Calculated properties

With DD-PBE0 on HSE06 geometries, we obtain for In on Hf's site next to La on Hf's site in monoclinic HfO2 [P21/c] (charge -1, spin 1/2, about C1 symmetry, nucleus: O with 3 Hf at 2.05 to 2.13 Å, 2.74 Å from the atom with the most spin) (remark: this charge is never the stable one) a Fermi contact hyperfine coupling a_iso of ¹⁷O of -4.10 MHz, an anisotropic part b of the ¹⁷O hyperfine interaction (A∥ = a_iso + 2b) of -3.53 MHz, a ¹⁷O C_Q of 0.69 MHz and a N↑ − N↓ in the atom's Voronoi cell of 0.019 electrons.
Calculations on the etch step (*O)SiF3 + Cl2(g) → *OCl + SiClF3(g) (Cl2 breaking the last Si-O back bond; once the site has reacted with 3 HF) on adsorbate-free α-quartz SiO2(0001) terminated by siloxane bridges (A_cell = 1.44 nm²) with HSE06-D3(BJ)//r2SCAN+rVV10 (remark: r2SCAN+rVV10 missed its lab check on barriers; a lower path may exist) yield a forward barrier from the adsorbed state of 3.05 eV, an E_TS (relative to separated reactants) of 2.81 eV, a reverse barrier from the adsorbed products of 1.66 eV and a ΔE_overall (maximum of later-state minus earlier-state energy, incl. desorption) of 3.05 eV.
Calculations on the etch step (*Ge)2(*GeH)GeH + F2(g) → (*Ge)2(*GeH)GeF + HF(g) (F2 replacing H) on dimerized Ge(100)-(2×1) with one terminal Ge-H bond per dimer atom (A_cell = 1.28 nm²) with r2SCAN+rVV10 (remark: its k-points omit Γ, so the gap may be too wide) yield an E_HOMO − E_vac of the slab before reaction of -4.92 eV, a vacuum-aligned LUMO level of the starting slab of -3.54 eV, a highest occupied eigenvalue of the reacted slab, referenced to the vacuum level, with no gas-phase products present of -5.22 eV and a position of the slab's lowest empty electronic level after the step and loss of any gaseous product (vacuum level set to zero) of -3.83 eV.
With r2SCAN ΔSCF on r2SCAN+rVV10 geometries, we obtain for a Cl atom (bonded to In; one of 3 alike) of intact adsorbed InCl3 on H_fcc/Ru(0001) at θ_H = 1 (surface concentration Γ = 0.99 nm⁻²) (remark: not checked against measurements) a Cl 2p3/2 binding energy shift relative to Cl bonded to In in gas-phase InCl3 (work function of the adsorbate-free surface added) of -3.53 eV, a Cl 2p3/2 BE shift, initial-state part (adsorbate-free surface WF added, reference: Cl bonded to In in gas-phase InCl3) of -1.53 eV and an electronic relaxation part of the work-function-corrected chlorine 2p3/2 XPS shift vs. Cl attached to In in InCl3 vapour (Φ of the adsorbate-free surface added) of -2.00 eV.
With rev-vdW-DF2//r2SCAN+rVV10, we obtain for the reaction N-Ta(NH2)(NMe2)3* + NH3 → N-Ta(NH2)2(NMe2)2* + HNMe2 (co-reactant's ligand exchange; following N-H* + Ta(NMe2)5 → N-Ta(NMe2)4* + HNMe2 and then N-Ta(NMe2)4* + NH3 → N-Ta(NH2)(NMe2)3* + HNMe2; the grafted Ta is bonded to one NH of the surface) on (0001)-oriented beta-Si3N4 with surface concentrations of 6.0 NH2/nm2 and 6.0 NH/nm2 (A_cell = 1.50 nm²) (remark: r2SCAN+rVV10 missed its lab check on barriers) a forward barrier from the adsorbed state of 0.80 eV, an energy of the transition state with respect to the infinitely separated reactants of 0.41 eV, a reverse barrier from the adsorbed products of 0.34 eV and an effective activation barrier E_eff (maximum height of any state above any preceding state, desorption included) of 0.80 eV.
With harmonic transition-state theory on r2SCAN+rVV10//rev-vdW-DF2, we obtain for the reaction RhCl(CO)2* → Rh(CO)2* + Cl* on Rh(211) precovered with 7.5 CH3 per nm² (1.07 nm² cell) (remark: the same calculation in rev-vdW-DF2 missed its lab check on clean surfaces' barriers; the layer rearranges into a higher form than its reference, and a lower one may exist; the barrier may be too high, as the path starts above the reactants' lowest state; the saddle has no imaginary mode on a rigid slab; the slab's lower magnetic state isn't used; may be too fast, as any rise to the separated fragments isn't counted) a log10 of the forward rate constant in s⁻¹ at 200 °C of 8.4, a log10 of the forward rate constant in s⁻¹ at 300 °C of 9.1 and a log10 of the forward rate constant in s⁻¹ at 400 °C of 9.6.
With r2SCAN+rVV10 on rev-vdW-DF2 geometries, we obtain for an ordered monolayer of the carboxylic acid C19H38O2 (R-COOH → RCOO* + H*, R = octadecyl, H* on a surface anion) on pristine GaN(10-10) (remark: this kind of calculation missed its lab check) a surface density that minimises the energy per adsorbed molecule (2.43, 3.04 and 4.06 compared) of 3.04 molecules/nm².
With rev-vdW-DF2, we obtain for an ordered monolayer of the alcohol C4H10O (R-OH → RO* + H*, R = butyl, H* on a surface anion) on clean (001) surface of monoclinic ZrO2 (Γ = 2.48 molecules nm⁻², 2/cell) a number of gauche defects in the tails of 0 per cell, an average number of molecule–surface bonds of 2 per molecule and an average O(molecule)–Zr(surface) bond distance of 2.17 Å.
With DFT-r2SCAN, we obtain for the complex formed by substitutional Pt and substitutional S in silicon (Si) (most stable geometry for each charge state) (remark: the spin is unsure) a relaxation volume in charge state 0 of -4.4 Å^3, a strain derivative of the formation energy in charge state 0 under tensile biaxial strain in the (001) plane of 34 meV/%, a lowest slope of formation energy vs. tensile strain among defect orientations, uniaxial stress along [110], charge 0 of -16 meV/% and a strain derivative of the defect formation energy for uniaxial stress along [110] (tensile strain positive), charge state 0, maximum over defect orientations of 47 meV/%.
With HSE06 on r2SCAN geometries, we obtain for an O atom (neighbours In at 2.13 Å (which has 6 O), In at 2.17 Å (6 O), In at 2.21 Å (5 O), In at 2.31 Å (6 O); 2.37 Å from the defect) at an O vacancy holding one H (charge +1; as H on metal; the missing O was bonded to 4 In; nearest metals In at 2.0 Å, In at 2.4 Å, In at 2.5 Å, In at 2.6 Å and In at 3.4 Å) in amorphous In2O3 (remark: such values missed their lab check; a learned potential made the glass) a C_Q(¹⁷O) of 1.22 MHz and an EFG asymmetry parameter η of 0.21.
With r2SCAN on r2SCAN+rVV10 geometries, we obtain for a free-standing (-111) film of 6 cation layers cut from monoclinic (P21/c) Hf0.5Zr0.5O2 (Hf and Zr in alternate planes, with 2 H2O taken up on each face per 44 Å² cell) (remark: not checked against measurements; sensitive to the arrangement of H) a magnitude of the vacuum-level step across the film of 0.04 eV.
Calculations on the reaction Hf-O + NH3 → Hf-NH2 + H-O of one molecule with one Hf-O bond in amorphous HfAl2O5 (mean over 3 typical bonds) with rev-vdW-DF2 on r2SCAN+rVV10 geometries (remark: the same calculation in r2SCAN+rVV10 missed its lab check on reaction energies; a learned potential made the glass; the search is unsure in glasses with a metal; at some sites the attacked bond doesn't fully break) yield a reaction energy relative to the gas-phase molecule and the pristine glass (negative = exothermic) of 1.97 eV.
Calculations on the reaction O-H* + BEt3 → O-BEt2* + C2H6 (first ligand exchange) on hydroxylated α-Al2O3(0001), with 15.3 bridging OH per nm² (1.37 nm² cell) with rev-vdW-DF2//r2SCAN+rVV10 (remark: r2SCAN+rVV10 missed its lab check on barriers; a higher saddle may lie on the way; other bonds change too) yield a forward barrier from the adsorbed state of 1.53 eV, an energy of the transition state with respect to the infinitely separated reactants of 0.83 eV, a reverse barrier from the adsorbed products of 2.29 eV and an effective activation barrier E_eff (maximum height of any state above any preceding state, desorption included) of 1.53 eV.